Simulation summary

rev-vdW-DF2 predicts that loss of one H from SiH3OC(CH3)(CHC(CH3)(O))* to form SiH2OC(CH3)(CHC(CH3)(O))* and H* on nickel (111) (remark: this method missed its lab check; it probably has a faster way to split; no saddle was found on the path; further bonds break past the saddle) has an energy of the highest point on the proposed path relative to the gas-phase reactant of -0.80 eV.
r2SCAN+rVV10//rev-vdW-DF2 predicts that the loss of one Cl atom from adsorbed MoO2Cl2 to the Mo(110) surface, leaving MoO2Cl* and Cl*, at an oxygen precoverage of 10.7 atoms per nm² (supercell area of 1.12 nm²) (remark: the same calculation in rev-vdW-DF2 missed its lab check on clean surfaces' barriers; the layer has a lower arrangement that the search missed; the barrier may be far too high, as the path may not begin at the reactant's lowest pose; the layer rearranges into a higher form than its reference, and a lower one may exist; no saddle was found on the path) has an energy of the highest point on the proposed path relative to the gas-phase reactant of -2.36 eV and a highest energy along the proposed pathway minus the clean-surface value, both relative to the gas phase of 2.69 eV.
optB88-vdW//rev-vdW-DF2 gives loss of one H from SiH3OC(CH3)(CHC(CH3)(O))* to form SiH2OC(CH3)(CHC(CH3)(O))* and H* on iridium (111) (remark: the same calculation in rev-vdW-DF2 missed its lab check; the barrier may be far too high, as the path may not begin at the reactant's lowest pose; it probably has a faster way to split; no saddle was found on the path; further bonds break past the saddle) an energy of the highest point on the proposed path relative to the gas-phase reactant of -1.00 eV.
r2SCAN+rVV10//rev-vdW-DF2 gives O2(ads) → 2 O(ads) on mixed-terminated (Al/Ni) NiAl(110) (remark: the same calculation in rev-vdW-DF2 missed its lab check; it probably has a faster way to split; no saddle, as the path falls straight to the products; a reactant or product has no intact minimum) an energy of the highest point on the proposed path relative to the gas-phase reactant of -1.71 eV.
optB88-vdW//rev-vdW-DF2 gives the fragmentation of adsorbed Al(C2H5)3 into Al(C2H5)2 and C2H5 adspecies on Al-terminated Al3Ti(110) (remark: the same calculation in rev-vdW-DF2 missed its lab check; it probably has a faster way to split; no saddle, as the path falls straight to the products; a reactant or product has no intact minimum; further bonds break past the saddle) an energy of the highest point on the proposed path relative to the gas-phase reactant of -1.09 eV.
rev-vdW-DF2 gives the reaction HCl* → Cl* + H* on Hf/N-terminated HfN(100) (remark: this method missed its lab check; probably too high; no saddle, as the path falls straight to the products; a reactant or product has no intact minimum) an energy of the highest point on the proposed path relative to the gas-phase reactant of -0.43 eV.
RPBE//rev-vdW-DF2 gives CoH(PF3)4* dissociation to Co(PF3)4* + H* on the CoSi(100) surface exposing both Co and Si (remark: no saddle was found on the path) an energy of the highest point on the proposed path relative to the gas-phase reactant of 0.86 eV.
r2SCAN+rVV10//rev-vdW-DF2 predicts that the reaction SiH2Cl2* → SiHCl2* + H* on Rh(111) (remark: the same calculation in rev-vdW-DF2 missed its lab check; it probably has a faster way to split; no saddle was found on the path; the slab's lower magnetic state isn't used; a reactant or product has no intact minimum) has an energy of the highest point on the proposed path relative to the gas-phase reactant of -0.44 eV.
optB88-vdW//rev-vdW-DF2 gives the reaction HF* → F* + H* on N-terminated ε-TaN(10-11) (remark: the same calculation in rev-vdW-DF2 missed its lab check; no saddle, as the path falls straight to the products; a reactant or product has no intact minimum) an energy of the highest point on the proposed path relative to the gas-phase reactant of -0.81 eV.
optB88-vdW//rev-vdW-DF2 gives the dissociation of adsorbed O2 to 2 adsorbed O atoms on the Si termination of tetragonal WSi2(112) (remark: the same calculation in rev-vdW-DF2 missed its lab check; it probably has a faster way to split; no saddle, as the path falls straight to the products; a reactant or product has no intact minimum) an energy of the highest point on the proposed path relative to the gas-phase reactant of -3.03 eV.
rev-vdW-DF2 predicts that the reaction I2* → 2 I* on Si-terminated PtSi(011) (axes b < a < c) (remark: this method missed its lab check; no saddle, as the path falls straight to the products; a reactant or product has no intact minimum) has an energy of the highest point on the proposed path relative to the gas-phase reactant of -2.48 eV.
rev-vdW-DF2 predicts that Zn(C2H5)2(a) → Zn(C2H5)(a) + C2H5(a) on the copper (111) surface (remark: this method missed its lab check; it probably has a faster way to split; no saddle, as the path falls straight to the products; a reactant or product has no intact minimum) has an energy of the highest point on the proposed path relative to the gas-phase reactant of -0.81 eV.